First-principles data

diamond (carbon), Mo_C center, ground-state structure at each charge state q; r²SCAN; elastic dipole P at charge 0, with Pij = P δij (positive for expansion of the host) 40.8 eV